Calculated properties

Li2SbBr4 [I4/mmm] by r2SCAN+rVV10, from the optical spectrum -> intraband plasma frequency 4.25 eV
tetragonal Mg6PdPt [P4/mmm] by r2SCAN, from the optical spectrum -> intraband plasma frequency 7.14 eV
Li25Lu6Ir5 [P4/mmm] by r2SCAN, from the optical spectrum -> intraband plasma frequency 4.49 eV
trigonal InTe2 [P-3m1] by r2SCAN, from the optical spectrum -> intraband plasma frequency 5.53 eV
rhombohedral Sr2MgAl3 [R-3m] by r2SCAN, from the optical spectrum -> intraband plasma frequency 5.21 eV
hexagonal In2MoS2 [P-6m2], wavelength: 633, thickness: 10 by r2SCAN+rVV10, from the optical spectrum -> intraband plasma frequency 5.21 eV
rhombohedral ScTiN2 [R-3m] by r2SCAN, from the optical spectrum -> intraband plasma frequency 5.74 eV
BaInAl3 [I4mm] by r2SCAN, from the optical spectrum -> intraband plasma frequency 3.88 eV
rhombohedral ThReN3 [R-3c] by r2SCAN+rVV10, from the optical spectrum -> intraband plasma frequency 4.10 eV
orthorhombic YNiSi2 [Cmcm] by r2SCAN, from the optical spectrum -> intraband plasma frequency 4.81 eV
ThCuSi [P63/mmc] by r2SCAN+rVV10, from the optical spectrum -> intraband plasma frequency 3.29 eV
rhombohedral SrCu2Ga [R-3m], wavelength: 633, thickness: 10 by PBEsol, from the optical spectrum -> intraband plasma frequency 5.83 eV